{"formula": "diamond cubic silicon", "sg": "Fd-3m", "case": "complex formed by the vacancy and sulfur at a substitutional site (V_Si–S_Si), charge +1, spin 1/2, about Cs symmetry, nucleus: Si with 4 Si at 2.34 to 2.38 Å, 5.91 Å from the atom with the most spin, mean of 2 alike", "xc": "r²SCAN on HSE06 geometries", "remark": "the isotropic part lacks core polarization", "²⁹Si Fermi contact term [MHz]": -22.0, "²⁹Si anisotropic hyperfine parameter b (with A∥ = a + 2b) [MHz]": -3.53}
{"formula": "4H-silicon carbide", "case": "gallium-on-silicon substitution (Ga_Si), 4H polytype, charge 0, spin 1/2, on the hexagonal site of Si, about C1 symmetry, nucleus: Si with 4 C at 1.87 to 1.91 Å, 1.87 Å from the atom with the most spin", "xc": "DD-PBE0 on HSE06 geometries", "remark": "rough, as it's sensitive to the k-mesh; the isotropic part lacks core polarization", "²⁹Si Fermi contact term [MHz]": 17.1, "²⁹Si anisotropic hyperfine parameter b (with A∥ = a + 2b) [MHz]": -2.06}